First-principles data

At the hybrid DFT (HSE06) level, CaC$_2$-III (C2/m, no. 12) shows a calculated smallest direct gap of 4.077 eV.
At the LDA+SOC level, CsAlSe2 (Ama2) (on the lattice of CsAlTe2) shows a calculated smallest direct gap of 2.099 eV.